Computed values

Crystal & System & Functional & Remark & Minimum log10 ratio of the uptake rate on Ru(0001) to that on SiO2 at 150 °C & Minimum log10 ratio of the uptake rate on Ru(0001) to that on SiO2 at 250 °C & Upper bound of log_10(r_Ru(0001)/r_SiO2), r = uptake rate, at 150 °C & Upper bound of log_10(r_Ru(0001)/r_SiO2), r = uptake rate, at 250 °C \\
\hline
bare Ru(0001) vs. a-SiO2 (4.1 OH/nm²) & initial uptake of (1,3-cyclohexadiene)(p-cymene)ruthenium after the inhibitor bis(dimethylamino)dimethylsilane (100 Pa; a layer with a one-molecule gap in each cell wherever it stays), precursor at 10 Pa & transition-state theory on rev-vdW-DF2//r2SCAN+rVV10 (no better than guessing on published processes) & this method missed its lab check on sticking probabilities; first steps on ideal surfaces, not a film's selectivity; one patch of a glass that a learned potential made; the limits are for a further step that takes 1 s or no time; the slab has a lower form; this approach missed its lab check on selectivity; uptake on Ru(0001) is rough; uptake on SiO2 is rough & 2.9 & 2.5 & 15.2 & 15.0 \\